Calculated properties

| crystal | symmetry | case | theory | remark | ⁹¹Zr isotropic hyperfine coupling constant [MHz] |
|---|---|---|---|---|---|
| monoclinic ZrO2 | P21/c | Ti on Zr's site next to a vacancy of O, charge +1, spin 1/2, on the O site with 3 Zr at a mean 2.09 Å, about C1 symmetry, nucleus: Zr with 6 O at 2.00 to 2.25 Å, 3.59 Å from the atom with the most spin | PBEsol on HSE06 geometries | hardly checked against measurements for such a metal; the isotropic part is numerically unsure by about 3 MHz; the isotropic part lacks core polarization | 4.76 |
| HfO$_{4}$Zr | Pc | tantalum incorporated on the hafnium sublattice, polar orthorhombic phase, Hf and Zr in alternate (001) planes, charge 0, spin 1/2, about C1 symmetry, nucleus: Zr with 7 O at 2.04 to 2.26 Å, 3.92 Å from the atom with the most spin | PBEsol on HSE06 geometries | hardly checked against measurements for such a metal; the isotropic part is numerically unsure by about 3 MHz; the isotropic part lacks core polarization | -4.16 |